Calculated properties

Compound & Symmetry & System & Functional & Nearest P–Ir separation [Å] & P–vacancy distance (vacancy on the nearest ideal Ir site) [Å] \\
\hline
Ir & No. 225 & P–vacancy complex, phosphorus with 12 Ir in its first coordination shell & r2SCAN & 2.45 & 0.41 \\